| crystal | space group | theory | formation enthalpy [eV/atom] |
|---|---|---|---|
| Al₃Mo₄Ti | I4/mmm | DFT (r2SCAN) | -0.14 |